Calculated properties

InP (F-43m), ordered alloy with Mn on 1 of 8 In sites, neutral In7MnP8 cell of symmetry F-43m, in tension along [111], other stresses relaxed | r2SCAN meta-GGA | separation of the manganese–phosphorus neighbours most extended by the load at 0% applied tensile strain 2.430 Å | separation of the manganese–phosphorus neighbours most extended by the load at 1% applied tensile strain 2.442 Å | separation of the manganese–phosphorus neighbours most extended by the load at 2.5% applied tensile strain 2.459 Å | separation of the manganese–phosphorus neighbours most extended by the load at 5% applied tensile strain 2.492 Å | separation of the manganese–phosphorus neighbours most extended by the load at 7.5% applied tensile strain 2.533 Å | separation of the manganese–phosphorus neighbours most extended by the load at 10% applied tensile strain 2.587 Å